Calculated properties

formula; symmetry; system; functional; remark; E_form [eV atom⁻¹]; experiment
MnIrNiSn7; Fmm2; -; PBE; -; -0.1; -
AlInCo4Ru2; R-3m, rhombohedral; -; PBE; -; 0.0; -
WMoInCsO8; P3m1, trigonal; -; PBE; -; -2.1; -
yttrium orthoaluminate (YAlO3); R3m, rhombohedral; -; MACE-MPA-0 (machine-learned potential); -; -3.3; YAlO3 (perovskite, Pnma): formation enthalpy -1813.4 kJ/mol, or -3.7589 eV/atom (298 K)
InSc2N3; C2/m, monoclinic; -; SevenNet-0 (machine-learned potential); -; -1.2; -
NbTaNa2O6; R-3, rhombohedral; -; PBEsol; doubtful: it includes the strain energy of another functional's geometry; -2.6; -
MoSSe; P-6m2, hexagonal; -; PET-OMat-S (machine-learned potential); doubtful: it includes the strain energy of another functional's geometry; -0.8; -
NaLiSbNbO6; R3, rhombohedral; -; SevenNet-l3i5+D3(BJ) (machine-learned potential); -; -2.1; -
Sn4ZnO5; R-3m; -; PBE; doubtful: it includes the strain energy of another functional's geometry; -0.8; -
TiReTe4; P-6m2; -; LDA; doubtful: it includes the strain energy of another functional's geometry; -0.2; -
In5As2Sb3; R3m; -; PBE; -; -0.1; -
HgCdTe2; P3m1, trigonal; P3m1 ordering, 38% unlike pairs; PET-MAD-S 1.6 (machine-learned potential); -; -0.4; -
VCs2OF5; Cmcm, orthorhombic; -; PBE+U; -; -3.0; -
Nb2AsP; P1, triclinic; -; LDA; doubtful: it includes the strain energy of another functional's geometry; -0.9; -
SnFe2PbO6; P4/mmm, tetragonal; -; PBEsol; -; -1.2; -
W4S3Se5; P3m1, trigonal; P3m1 ordering, 15% unlike pairs; r2SCAN; doubtful: it includes the strain energy of another functional's geometry; -0.7; -
InCu2AlO4; C2/m, monoclinic; -; MACE-MPA-0 (machine-learned potential); -; -1.7; -
MoReO6; P4mm, tetragonal; -; vdW-DF2; -; -2.1; -
ScNbO4; Cmmm; -; PBE+rVV10L; doubtful: it includes the strain energy of another functional's geometry; -3.0; -
PbZnSe2; P63mc; -; r2SCAN+rVV10; -; -0.6; -
Ga3In2NAs4; R3m, rhombohedral; -; PBE; -; -0.2; -
Heusler FeRu2Si; -; -; PBEsol; -; -0.4; -
Cd3BeSe2Te2; P3m1, trigonal; -; SevenNet-0 (machine-learned potential); -; -0.4; -
Al3CuNiPt; P4mm, tetragonal; -; PBEsol; -; -0.6; -
TaZrSi; Ima2, orthorhombic; -; PBEsol; -; -0.7; -
VTaS5; Pm, monoclinic; -; PBE; -; -0.5; -
CrHf4N5; I4/m, tetragonal; -; MACE-MPA-0 (machine-learned potential); -; -1.5; -
InPb2PO6; Pmm2, orthorhombic; -; PBE; doubtful: it includes the strain energy of another functional's geometry; -1.4; -
AgRbCl2; P4/mmm, tetragonal; -; WC; doubtful: it includes the strain energy of another functional's geometry; -1.0; -
CaZrBi2; R-3m; -; BLYP; -; -0.6; -
Sn3S2Se4; C2/m, monoclinic; C2/m ordering, 33% unlike pairs; r2SCAN+rVV10; doubtful: it includes the strain energy of another functional's geometry; -0.5; -
antiperovskite SnCa3O; -; -; rSCAN; doubtful: it includes the strain energy of another functional's geometry; -1.8; -